{"compound": "dibarium trisilicate", "space_group": "P21", "method": "DFT (r2SCAN)", "band gap Eg neglecting spin-orbit coupling (r2SCAN) [eV]": 5.20}
{"compound": "AgMnIn2Te4", "space_group": "Fmm2", "method": "r2SCAN+rVV10", "shear elastic modulus [GPa]": 9.9, "elastic modulus [GPa]": 27.1, "Poisson's ratio ν": 0.37, "density [g/cc]": 5.59, "B [GPa]": 28.4, "Ranganathan–Ostoja-Starzewski anisotropy index": 2.9}
{"compound": "Rb2InMoF6", "space_group": "Fm-3m", "method": "r2SCAN+U", "magnetization M [Bohr magnetons per atom]": 0.00}
{"compound": "C8H4Cu2IN5", "space_group": "C2/c", "method": "r2SCAN+rVV10", "formation energy per atom [eV/atom]": 0.12}
{"compound": "RbNaCdCl4", "space_group": "P21/m", "method": "r2SCAN+rVV10", "electron DOS effective mass [m₀]": 0.50, "CB effective density of states at 300 K [per cm³]": 8.8e+18, "ΔE to next CB [eV]": 1.19, "hole mass [m₀]": 1.6, "hole DOS effective mass [m₀]": 6.5, "effective density of states in the valence band at 300 K [per cm³]": 4.2e+20}
{"compound": "Ca2AgCoN2", "space_group": "Pmmm", "method": "DFT (r2SCAN)", "formation energy per atom [eV/atom]": -0.56}
{"compound": "β-zinc phosphate", "method": "DFT (r2SCAN)", "band gap Eg neglecting spin-orbit coupling (r2SCAN) [eV]": 4.15}
{"compound": "V3WMo3", "space_group": "P21/m", "method": "DFT (r2SCAN)", "Fermi-level DOS projected onto V 3d orbitals (per eV per V atom)": 0.63, "Fermi-level DOS projected onto W 5d orbitals (per eV per W atom)": 0.30, "Fermi-level DOS projected onto Mo 4d orbitals (per eV per Mo atom)": 0.32}
{"compound": "Sc2TaRh9", "space_group": "P4/mmm", "method": "DFT (r2SCAN)", "occupation n_3d per Sc atom": 1.8, "band center ε_3d − EF of occupied Sc states [eV]": -2.49, "occupation n_5d per Ta atom": 3.7, "band center ε_5d − EF of occupied Ta states [eV]": -3.34, "occupation n_4d per Rh atom": 8.3, "band center ε_4d − EF of occupied Rh states [eV]": -2.67}
{"compound": "Na6SrBr8", "space_group": "Fm-3m", "method": "hybrid DFT (HSE06)", "computed bandgap [eV]": 5.50}
{"compound": "YZr2Rh", "space_group": "Immm", "method": "DFT (r2SCAN)", "plasma energy [eV]": 4.23, "rms Fermi velocity ⟨v_F²⟩^(1/2) [×10⁵ m/s]": 4.59, "figure of merit ρ0λ [×10⁻¹⁶ Ω m²]": 13.3, "plasma frequency along the direction where it is lowest [eV]": 3.64, "largest principal value of ωp [eV]": 5.08, "resistivity–mean free path product along the best axis [×10⁻¹⁶ Ω m²]": 9.75}
{"compound": "CaPt2Ga5", "space_group": "Immm", "method": "DFT (r2SCAN)", "atomic volume [Å3/atom]": 18.2}